According to DFT-r2SCAN, O₅RuSr₃ (Pnnm) has an energy of formation of -2.48 eV/atom.
At the DFT-r2SCAN level, SrLa2ZnO5 (Pnma) shows an energy of formation of -2.95 eV/atom.
According to DFT-r2SCAN, CrGe₃ (Cmmm) has an energy of formation of 0.08 eV/atom.
At the r2SCAN+rVV10 level, CdLiNaS₄Sn (Pc) shows an energy of formation of -0.98 eV/atom.
At the r2SCAN+U level, MnIr2O5 (Pmn21) shows an energy of formation of -1.25 eV/atom.
At the HSEsol level, CsTaTe₃ (P6₃mc) shows an energy of formation of -0.71 eV/atom.
At the r2SCAN+rVV10 level, IF3 (Pnma) shows an energy of formation of -1.46 eV/atom.
At the DFT-r2SCAN level, CoGaNi₃Ti₂Zn (R3m) shows an energy of formation of -0.46 eV/atom.
According to DFT-r2SCAN, Fe2Co3Ge (P-3m1) has an energy of formation of -0.20 eV/atom.
According to DFT-PBEsol, Al₂NiO₄ (P4₁22) has an energy of formation of -2.38 eV/atom. In the lab, Al2NiO4 (Fd-3m) shows a formation enthalpy of -2.8367 eV/atom (298 K).
At the r2SCAN+U+rVV10 level, FeO₆Sb₃ (Cc) shows an energy of formation of -1.49 eV/atom.
At the DFT-r2SCAN level, Sc₂SiTi (Pbcm) shows an energy of formation of -0.53 eV/atom.
At the DFT-r2SCAN level, CsITe₃ (P2₁) shows an energy of formation of -0.70 eV/atom.
According to r2SCAN+rVV10, CCuNbO₅ (P2₁) has an energy of formation of -1.81 eV/atom.
At the DFT-r2SCAN level, GeO₂Sr (P4/n) shows an energy of formation of -1.98 eV/atom.
According to DFT-r2SCAN, CoFe₃Nb₂ (R-3m) has an energy of formation of -0.04 eV/atom.
At the DFT-r2SCAN level, NiRh2Pd2CdZn4 (P4/mmm) shows an energy of formation of -0.45 eV/atom.
According to r2SCAN+U, Fe₂LuO₄ (P2/m) has an energy of formation of -2.42 eV/atom.
At the DFT-r2SCAN level, Ag₂AlBO₄ (P4₂/nnm) shows an energy of formation of -1.79 eV/atom.
According to r2SCAN+rVV10, AsCoFMn (P2₁/c) has an energy of formation of -1.18 eV/atom.
At the DFT-r2SCAN level, Ag3VO4 (Pnma) (no spin) shows an energy of formation of -1.20 eV/atom.
According to r2SCAN+rVV10, F₂Rb₆S₅ (P1) has an energy of formation of -1.59 eV/atom.
At the r2SCAN+rVV10 level, La₂Mg₂Te₅ (P-4m2) shows an energy of formation of -1.48 eV/atom.
According to DFT-r2SCAN, SrCoMoN3 (P21/c) has an energy of formation of -0.61 eV/atom.